{"compound": "HfZrO4", "space_group": "P-4m2", "system": "+3.6% uniaxial strain along [001]", "method": "revPBE", "volume [Å³ per atom]": 12}